Cl4K2Sr (#55); DFT-HSE06; calculated minimum direct energy gap 6.54 eV; calculated electronic band gap Eg with SOC included 6.52 eV